Calculated properties

formula, space group, case, experiment, functional, formation enthalpy [eV/atom]
TiSn2O4, P42/mbc, -, -, r²SCAN, -2.20
Sc4Se5, C2/m, -, -, r²SCAN+rVV10, -1.95
Zn2MoO5, C2/c, -, -, r²SCAN, -1.77
NaMoSi2O6, P-1, -, -, r²SCAN, -2.60
Na2BaSiO4, P2_1/m, -, -, r²SCAN, -2.69
La2NbO4, I4/m, -, -, r²SCAN+rVV10, -3.26
CaY2HfSe6, P2_1/c, -, -, r²SCAN, -2.02
Sb4As2Te3, P-6m2, -, -, r²SCAN+rVV10, 0.00
Cu3As, P-3m1, no spin, Cu3As (phase not stated): formation enthalpy -2.8 kcal/mol (298 K), r²SCAN+rVV10, 0.06
Ti2RuSi, Cm, -, -, r²SCAN, -0.79
La7Ti4OsO21, P3c1, -, -, r²SCAN+U, -3.45
NaCdAs, P4/nmm, -, -, r²SCAN, -0.48
CaPb(BO3)2, R-3, -, -, r²SCAN, -2.35
In2SnTe, I-42d, -, -, r²SCAN+rVV10, -0.20
In2B3, C2/m, -, -, r²SCAN, 0.02
MgTi2Au, P4_2/mmc, -, -, r²SCAN, -0.29
YMnC2, Amm2, -, -, r²SCAN, -0.36
In2MoO6, Pbcn, -, -, r²SCAN+rVV10, -1.98
Ge2S4F, P2_1/c, -, -, r²SCAN+rVV10, -0.74
CoHf2Se6, P-3m1, -, -, r²SCAN+rVV10, -1.09
Cu15O12(AsO4)2, C2/m, -, -, r²SCAN, -0.84
ReBe2, P6/mmm, -, -, r²SCAN, -0.16
Ca3ScAlSb4, R3c, -, -, r²SCAN+rVV10, -0.98
In2WN4, P4122, no spin, -, r²SCAN, -0.09
FrRb2As, Cmcm, -, -, r²SCAN, -0.36
Bi2Ni2O5, P-1, -, -, r²SCAN+U+rVV10, -1.28
Ni2MoO6, P1, -, -, r²SCAN+U, -1.40
BeMnF6, Imm2, -, -, r²SCAN, -2.90
ZnGa2O2, P2_1/m, -, -, r²SCAN+rVV10, -1.36
SrV3NSe4, Pm, -, -, r²SCAN, -1.18
Pb2InGaTe5, P3m1, -, -, r²SCAN+rVV10, -0.37
thorium monocarbide, Cmcm, -, "ThC (Fm-3m): formation enthalpy -125.6 kJ/mol, or -0.6509 eV/atom (298 K)", r²SCAN, -0.30